DFT results

Task: estimate the derived from VASP (r2SCAN) and from the RPA on formation and cohesion (on r2SCAN's orbitals) result for hexagonal BaMg₆Hg₄ intermetallic in P-6m2, #187.
Answer: formation energy difference (RPA − DFT) 0.025 eV atom⁻¹

Q: What does derived from our DFT code (r2SCAN) and from the RPA on formation and cohesion (on r2SCAN's orbitals) give for hexagonal lanthanum sesquioxide in P-3m1, #164?
A: The formation energy difference (RPA − DFT) is 0.08 eV atom⁻¹.

Q: What does derived from VASP (r2SCAN) and from the RPA on formation and cohesion (on r2SCAN's orbitals) give for half-Heusler CaLiAs?
A: The formation energy difference (RPA − DFT) is 0.075 eV atom⁻¹.

Task: estimate the derived from our DFT code (r2SCAN) and from the RPA on formation and cohesion (on r2SCAN's orbitals) result for tetragonal strontium disulfide (SrS₂) in I4/mcm, #140.
Answer: formation energy difference (RPA − DFT) -0.039 eV atom⁻¹

Task: estimate the derived from our DFT code (r2SCAN) and from the RPA on formation and cohesion (on r2SCAN's orbitals) result for orthorhombic Y₂Co₃Al₉ intermetallic in Cmcm, #63.
Answer: formation energy difference (RPA − DFT) -0.046 eV atom⁻¹

Q: What does derived from our DFT code (r2SCAN) and from the RPA on formation and cohesion (on r2SCAN's orbitals) give for orthorhombic AgAsSe in Pnma, #62?
A: The formation energy difference (RPA − DFT) is 0.039 eV atom⁻¹.

Q: What does derived from VASP (r2SCAN) and from the RPA on formation and cohesion (on r2SCAN's orbitals) give for Nb4Mo3Ru in Pmmm?
A: The formation energy difference (RPA − DFT) is 0.002 eV atom⁻¹.

Q: What does derived from VASP (r2SCAN) and from the RPA on formation and cohesion (on r2SCAN's orbitals) give for A-site-ordered perovskite calcium copper ruthenate?
A: The formation energy difference (RPA − DFT) is 0.13 eV atom⁻¹.

Q: What does derived from our DFT code (r2SCAN) and from the RPA on formation and cohesion (on r2SCAN's orbitals) give for rhombohedral LaB₂C in R-3m, #166?
A: The formation energy difference (RPA − DFT) is 0.06 eV atom⁻¹.

Q: What does derived from our DFT code (r2SCAN) and from the RPA on formation and cohesion (on r2SCAN's orbitals) give for titanium(III) nitride (TiN)?
A: The formation energy difference (RPA − DFT) is 0.183 eV atom⁻¹.

Task: estimate the derived from our DFT code (r2SCAN) and from the RPA on formation and cohesion (on r2SCAN's orbitals) result for W2C in Pbcn.
Answer: formation energy difference (RPA − DFT) -0.022 eV atom⁻¹

Task: estimate the derived from VASP (r2SCAN) and from the RPA on formation and cohesion (on r2SCAN's orbitals) result for orthorhombic dilithium metasilicate (Li₂SiO₃) in Cmc2₁, #36.
Answer: formation energy difference (RPA − DFT) -0.055 eV atom⁻¹

Task: estimate the derived from our DFT code (r2SCAN) and from the RPA on formation and cohesion (on r2SCAN's orbitals) result for rhombohedral YMoN₃ (yttrium molybdenum nitride) in R3c, #161.
Answer: formation energy difference (RPA − DFT) 0.183 eV atom⁻¹

Task: estimate the derived from our DFT code (r2SCAN) and from the RPA on formation and cohesion (on r2SCAN's orbitals) result for ScCo4Ge6 in I-42m.
Answer: formation energy difference (RPA − DFT) -0.044 eV atom⁻¹

Q: What does derived from VASP (r2SCAN) and from the RPA on formation and cohesion (on r2SCAN's orbitals) give for monoclinic Al₄GeO₈ in C2/m, #12?
A: The formation energy difference (RPA − DFT) is -0.073 eV atom⁻¹.

Q: What does derived from VASP (r2SCAN) and from the RPA on formation and cohesion (on r2SCAN's orbitals) give for tetragonal Ti₄AlSi₇ (titanium aluminum silicide) in I-4m2, #119?
A: The formation energy difference (RPA − DFT) is 0.065 eV atom⁻¹.